Calculated properties

## Ca4Ir4RuAu3 [P2/m]
r2SCAN meta-GGA results
transverse elastic wave velocity in the polycrystal: 2.109 km/s
elastic-constant Debye temperature T_D: 264.5 K